Calculated properties

With GFN1-xTB (tight binding), we obtain for V4C3 (space group Cmmm) a Voigt–Reuss–Hill shear modulus of 81.89 GPa, a Hill-averaged Young's modulus of 211.8 GPa, a ν_VRH of 0.293, a polycrystalline P-wave velocity of 6.918 km/s, a polycrystalline transverse sound velocity of 3.741 km/s and a Debye temperature from elastic constants of 582.4 K.
Calculations on Mg6 Ni1 Pd4 Pt1 (space group I4/mmm) with DFT-HSE06 yield a calculated bandgap energy of 0.00 eV.
With DD-r²SCANH, we obtain for Cs2TlPO4 (space group Imm2) a calculated lowest direct bandgap of 6.729 eV.
With optB86b-vdW, we obtain for B2 Cu1 Ti2 (space group P4/mbm) an average volume per atom of 10.7 Å³/atom.